| formula | symmetry | system | functional | remark | substitutional energy [eV] |
|---|---|---|---|---|---|
| In3Ga3As2Sb4 | P3m1, #156 | Pb substitutional on In (Pb_In) (site 1 of 3), 1 in every 9 substituted | GGA-PBEsol | doubtful | 0.85 |
| Pd3Se2 | R3, #146 | P substitutional on Se (P_Se), 1 in every 14 substituted | r²SCAN | - | -0.20 |
| MnIr7 | I4/mmm, #139 | Mo substitutional on Mn (Mo_Mn), 1 in every 4 substituted | vdW-DF | doubtful: it includes the strain energy of another functional's geometry | -0.47 |
| SnSi7Ge8 | P-4m2, #115 | Pb substitutional on Si (Pb_Si) (site 3 of 4), 1 in every 14 substituted | r2SCAN+rVV10 | - | 0.89 |
| L10 NiFe | - | Sb substitutional on Fe (Sb_Fe), 1 in every 16 substituted | MACE-MPA-0 (machine-learned potential) | - | 0.48 |
| CaNi4B | P6/mmm, #191 | Ga substitutional on B (Ga_B), 1 in every 6 substituted | LDA | doubtful: it includes the strain energy of another functional's geometry | 1.52 |
| TaMoS3Se | R3m, #160 | Br substitutional on Se (Br_Se), 1 in every 4 substituted | optB88-vdW | - | 0.34 |
| Nb3Ir | Pm-3n | Li substituting for Nb, 1 in 24 | MACE-MPA-0 (machine-learned potential) | - | 1.56 |
| Ga7AlN6P2 | P3m1, #156 | Sn substitutional on P (Sn_P) (next to 1 Al and 3 Ga), 1 in every 8 substituted | GGA-PBEsol | - | 2.04 |
| TaW2MoP4 | P3m1, #156 | Bi substitutional on W (Bi_W) (site 1 of 2), 1 in every 8 substituted | r2SCAN+SOC | doubtful: it includes the strain energy of another functional's geometry | 5.61 |
| Ru3Rh | P6_3/mmc, #194 | Pt substitutional on Ru (Pt_Ru), 1 in every 18 substituted | OFR2 | doubtful: it includes the strain energy of another functional's geometry | 0.12 |
| BaAu2GeTe4 | I222, #23 | Si substitutional on Ge (Si_Ge), 1 in every 4 substituted | PET-OMAD-S (machine-learned potential) | doubtful: it relaxed to a cell whose proportions differ from the given one's by over 8% | -0.05 |
| In3Ga2As2Sb3 | C2, #5 | Ge substitutional on As (Ge_As) (next to 4 In), 1 in every 6 substituted | HSE | - | 1.32 |
| Ba3SnN | Pm-3m, #221 | Ge substitutional on Sn (Ge_Sn), 1 in every 8 substituted | r2SCAN+D3(BJ) | doubtful: it includes the strain energy of another functional's geometry | 0.72 |
| Al2SiO5 | Pnnm, #58 | Pb substitutional on Al (Pb_Al) (5-fold site), 1 in every 8 substituted | r²SCAN | doubtful: two programs disagree under PBEsol | 8.52 |
| In5P2As2Sb | Cm, #8 | Sn substitutional on In (Sn_In) (next to 2 As and 2 P), 1 in every 15 substituted | LDA | doubtful: it includes the strain energy of another functional's geometry | 0.98 |